Within ωB97M-V//ωB97X-D3(BJ), the gas-phase dissociative electron attachment e⁻ + Pt(O2CH)2 → Pt(O2CH) + O2CH⁻ (remark: not checked against measurements) is found to have a thermodynamic energy threshold E_thr at 0 K of 1.15 eV.
the process AgCl(N2)(g) + e⁻ → Ag(N2)(g) + Cl⁺(g) + 2e⁻ was studied in ωB97M-V//ωB97X-D3(BJ) (remark: not checked against measurements; a ligand is only loosely held, with no true bond), where its thermodynamic energy threshold E_thr at 0 K equals 16.76 eV.
Within r2SCAN-D4//ωB97X-D3(BJ), the process SnF4(C2H4)(g) + e⁻ → SnF3(C2H4)(g) + F⁺(g) + 2e⁻ (remark: not checked against measurements) is found to have a thermodynamic energy threshold E_thr at 0 K of 21.94 eV.
the gas-phase ion-pair formation e⁻ + InMe(OMe)2 → InMe(OMe)⁺ + OCH3⁻ + e⁻ was studied in ωB97M-V//ωB97X-D3(BJ) (remark: not checked against measurements), where its thermodynamic energy threshold E_thr at 0 K equals 8.16 eV.
Within PBE0-D3(BJ)//ωB97X-D3(BJ), the gas-phase dissociative ionization e⁻ + SiEt(OMe) → Si(OMe)⁺ + C2H5 + 2 e⁻ (remark: not checked against measurements) is found to have a thermodynamic energy threshold E_thr at 0 K of 9.19 eV.
the gas-phase dissociative ionization e⁻ + ZnCl(OMe) → Zn(OMe) + Cl⁺ + 2 e⁻ was studied in PBE0-D3(BJ)//ωB97X-D3(BJ) (remark: not checked against measurements), where its thermodynamic energy threshold E_thr at 0 K equals 17.36 eV.
Within PBE0-D3(BJ)//ωB97X-D3(BJ), the gas-phase dissociative electron attachment e⁻ + VO(NH2) → V(NH2)⁻ + O (remark: not checked against measurements) is found to have a thermodynamic energy threshold E_thr at 0 K of 5.53 eV.
the gas-phase dissociative ionization e⁻ + SiF2(NHMe) → SiF2⁺ + NHMe + 2 e⁻ was studied in ωB97M-V//ωB97X-D3(BJ) (remark: not checked against measurements), where its thermodynamic energy threshold E_thr at 0 K equals 12.88 eV.
Within ωB97M-V//ωB97X-D3(BJ), the gas-phase DEA reaction SeF3 + e⁻ → SeF2 + F⁻ (remark: not checked against measurements) is found to have a thermodynamic energy threshold E_thr at 0 K of -0.68 eV.
Within r2SCAN-D4//ωB97X-D3(BJ), the gas-phase dissociative ionization e⁻ + SnH3(vinyl) → SnH2(vinyl) + H⁺ + 2 e⁻ (remark: not checked against measurements) is found to have a thermodynamic energy threshold E_thr at 0 K of 16.66 eV.
Within ωB97M-V//ωB97X-D3(BJ), the gas-phase ion-pair formation e⁻ + BMe2(OSiH3) → BMe2⁺ + SiH3O⁻ + e⁻ (remark: not checked against measurements) is found to have a thermodynamic energy threshold E_thr at 0 K of 9.15 eV.
the gas-phase dissociative electron attachment e⁻ + V(O)Me3 → VMe3⁻ + O was studied in r2SCAN-D4//ωB97X-D3(BJ) (remark: not checked against measurements), where its thermodynamic energy threshold E_thr at 0 K equals 6.13 eV.
the gas-phase dissociative electron attachment e⁻ + GaMeF → GaMe + F⁻ was studied in ωB97M-V//ωB97X-D3(BJ) (remark: not checked against measurements), where its thermodynamic energy threshold E_thr at 0 K equals 0.64 eV.
Within r2SCAN-D4//ωB97X-D3(BJ), the Co(NO)(OH2)⁺ + CO + 2e⁻ channel in electron ionization of gas-phase Co(CO)(NO)(OH2) (remark: not checked against measurements; a ground state's spin is unsure) is found to have a thermodynamic energy threshold E_thr at 0 K of 8.30 eV.
Within B2GP-PLYP-D3(BJ)//ωB97X-D3(BJ), dissociative electron capture by gaseous CFBr2 to give CBr2⁻ and atomic fluorine (remark: not checked against measurements) is found to have a thermodynamic energy threshold E_thr at 0 K of 2.28 eV.
the gas-phase dissociative electron attachment e⁻ + RuF(CO) → RuF⁻ + CO was studied in r2SCAN-D4//ωB97X-D3(BJ) (remark: not checked against measurements), where its thermodynamic energy threshold E_thr at 0 K equals 1.01 eV.
Within CCSD(T)//ωB97X-D3(BJ), the gas-phase electron-impact dissociative ionization e + HfFCl2 → HfFCl⁺ + Cl + 2e (remark: not checked against measurements) is found to have a thermodynamic energy threshold E_thr at 0 K of 12.75 eV.
the gas-phase dissociative ionization e⁻ + TaEtCl2 → TaCl2⁺ + C2H5 + 2 e⁻ was studied in ωB97M-V//ωB97X-D3(BJ) (remark: not checked against measurements; a ground state's spin is unsure), where its thermodynamic energy threshold E_thr at 0 K equals 10.64 eV.
Within B2GP-PLYP-D3(BJ)//ωB97X-D3(BJ), dissociative ionization of gaseous Bi(SH)2 by electron impact to give Bi(SH) + SH⁺ + 2 e⁻ (remark: not checked against measurements) is found to have a thermodynamic energy threshold E_thr at 0 K of 12.27 eV.
Within B2GP-PLYP-D3(BJ)//ωB97X-D3(BJ), the process SeI2(g) + e⁻ → SeI(g) + I⁺(g) + 2e⁻ (remark: not checked against measurements) is found to have a thermodynamic energy threshold E_thr at 0 K of 11.78 eV.
the gas-phase dissociative ionization e⁻ + AsH2Ph → AsH2 + Ph⁺ + 2 e⁻ was studied in r2SCAN-D4//ωB97X-D3(BJ) (remark: not checked against measurements), where its thermodynamic energy threshold E_thr at 0 K equals 11.11 eV.
the formation of the LuCl2⁺/Cl⁻ ion pair in electron collisions with free LuCl3 molecules was studied in B2GP-PLYP-D3(BJ)//ωB97X-D3(BJ) (remark: not checked against measurements), where its thermodynamic energy threshold E_thr at 0 K equals 8.63 eV.
the gas-phase dissociative electron attachment e⁻ + P(OH) → P + OH⁻ was studied in CCSD(T)//ωB97X-D3(BJ) (remark: not checked against measurements), where its thermodynamic energy threshold E_thr at 0 K equals 1.85 eV.
the gas-phase ion-pair formation e⁻ + Sn(O)Me → SnO⁻ + CH3⁺ + e⁻ was studied in ωB97M-V//ωB97X-D3(BJ) (remark: not checked against measurements), where its thermodynamic energy threshold E_thr at 0 K equals 9.72 eV.
Within ωB97M-V//ωB97X-D3(BJ), the gas-phase ion-pair formation e⁻ + GeH4 → GeH3⁺ + H⁻ + e⁻ (remark: not checked against measurements) is found to have a thermodynamic energy threshold E_thr at 0 K of 10.69 eV.
Within CCSD(T)//ωB97X-D3(BJ), the gas-phase ion-pair formation e⁻ + As(SiH3) → As⁻ + SiH3⁺ + e⁻ (remark: not checked against measurements) is found to have a thermodynamic energy threshold E_thr at 0 K of 9.69 eV.
Within ωB97M-V//ωB97X-D3(BJ), the gas-phase dissociative ionization e⁻ + ZrCpBr → ZrCp⁺ + Br + 2 e⁻ (remark: not checked against measurements) is found to have a thermodynamic energy threshold E_thr at 0 K of 10.27 eV.
Within ωB97M-V//ωB97X-D3(BJ), the reaction YO(g) + e⁻ → Y⁺(g) + O⁻(g) + e⁻ (remark: not checked against measurements; a ground state's spin is unsure; spin-contaminated) is found to have a thermodynamic energy threshold E_thr at 0 K of 11.62 eV.
the gas-phase DEA reaction InCl2(AsH3) + e⁻ → InCl(AsH3) + Cl⁻ was studied in ωB97M-V//ωB97X-D3(BJ) (remark: not checked against measurements), where its thermodynamic energy threshold E_thr at 0 K equals -1.51 eV.
Within r2SCAN-D4//ωB97X-D3(BJ), dissociative electron capture by gaseous IrFCl2 to give IrCl2⁻ and atomic fluorine (remark: not checked against measurements) is found to have a thermodynamic energy threshold E_thr at 0 K of 0.58 eV.
Within r2SCAN-D4//ωB97X-D3(BJ), the gas-phase dissociative ionization e⁻ + AuMe(PH3) → Au(PH3)⁺ + CH3 + 2 e⁻ (remark: not checked against measurements) is found to have a thermodynamic energy threshold E_thr at 0 K of 9.77 eV.
the gas-phase dissociative electron attachment e⁻ + CHFCl2 → CHCl2 + F⁻ was studied in ωB97M-V//ωB97X-D3(BJ) (remark: not checked against measurements), where its thermodynamic energy threshold E_thr at 0 K equals 1.31 eV.